Computed values

BaBS3 (P21/c, #14), temperature: 300
functional: r2SCAN
phonon thermal conductivity along the c axis at room temperature from r2SCAN Boltzmann transport calculations: 0.78 W/m-K

AgZnInTe3 (C2221), temperature: 300
functional: r2SCAN+rVV10
phonon thermal conductivity along the c axis at room temperature from r2SCAN Boltzmann transport calculations: 2.33 W/m-K

In2Se2S (P61, #169), temperature: 300
functional: r2SCAN
phonon thermal conductivity along the c axis at room temperature from r2SCAN Boltzmann transport calculations: 1.39 W/m-K

HgGa4As4S (I-4, #82), temperature: 300, grain: 20
functional: r2SCAN+rVV10
phonon thermal conductivity along the c axis at room temperature from r2SCAN Boltzmann transport calculations: 4.28 W/m-K

Mg4ZnSe5 (Cmc21), temperature: 300
functional: r2SCAN+rVV10
phonon thermal conductivity along the c axis at room temperature from r2SCAN Boltzmann transport calculations: 13.27 W/m-K

MgBeSn2P4 (I-4, #82)
functional: r2SCAN
phonon thermal conductivity along the c axis at room temperature from r2SCAN Boltzmann transport calculations: 20.09 W/m-K

RbSbTeO6 (Imma, #74), temperature: 300
functional: r2SCAN
phonon thermal conductivity along the c axis at room temperature from r2SCAN Boltzmann transport calculations: 3.00 W/m-K

Zn5Te4S (I-4), temperature: 300
functional: r2SCAN
phonon thermal conductivity along the c axis at room temperature from r2SCAN Boltzmann transport calculations: 9.40 W/m-K

MgZnO2 (Pna21), temperature: 300
functional: r2SCAN
phonon thermal conductivity along the c axis at room temperature from r2SCAN Boltzmann transport calculations: 27.99 W/m-K
κ_L(isotopically pure)/κ_L(natural) − 1 (r2SCAN, 300 K): 5.6 %

Cd2AsI (I-42d, #122), temperature: 300
functional: r2SCAN
phonon thermal conductivity along the c axis at room temperature from r2SCAN Boltzmann transport calculations: 0.62 W/m-K

Zn2GeS4 (I-4, #82), temperature: 300, grain: 20
functional: r2SCAN
phonon thermal conductivity along the c axis at room temperature from r2SCAN Boltzmann transport calculations: 10.39 W/m-K

MgTiN2 (P2/c, #13), temperature: 300
functional: r2SCAN
phonon thermal conductivity along the c axis at room temperature from r2SCAN Boltzmann transport calculations: 6.92 W/m-K